First-principles data

| Compound | Symmetry | Case | Functional | Result |
|---|---|---|---|---|
| wolframite-type InVO4 | P2/c | -1.5% biaxial strain in the (100) plane | r²SCAN | lowest ω_opt(Γ) (< 0 if imaginary) 79.02 cm^-1; mean high-frequency relative permittivity 6.110; directionally averaged long-wavelength refractive index 2.472 |
| Al4P3Sb | R3m | +1.2% uniaxial strain along [0001] | r²SCAN | lowest ω_opt(Γ) (< 0 if imaginary) 60.01 cm^-1; average lattice thermal conductivity at 300 K 34.48 W/m-K; in-plane (⊥ c) lattice thermal conductivity at 300 K 44.51 W/m-K; κ_l,avg (300 K, no isotope scattering) 34.85 W/m-K |
| Ti3Se | Cmcm | on the lattice of Ti3S | r²SCAN | lowest ω_opt(Γ) (< 0 if imaginary) 110.1 cm^-1 |
| Y2Fe2Ga | Immm | on the lattice of Y2Ru2Ga | HSE06 | lowest ω_opt(Γ) (< 0 if imaginary) -36.83 cm^-1 |